Calculated properties

Crystal, Symmetry, Theory, ε_elec from r2SCAN
CsAl2I6F, Pa-3, DFT-r2SCAN, 2.77
GeSi3, P-4m2, DFT-r2SCAN, 12.29
Na2Sn2Br3Cl3, R3, DFT-r2SCAN, 3.63
chalcopyrite copper aluminum ditelluride, -, DFT-r2SCAN, 8.57
Be7GeN6, C222, DFT-r2SCAN, 4.61
MgSn(PO4)2, C2/m, DFT-r2SCAN, 2.89
Si28B4C31, P-43m, DFT-r2SCAN, 6.51
NaCuAl2Te4, C2, DFT-r2SCAN, 6.91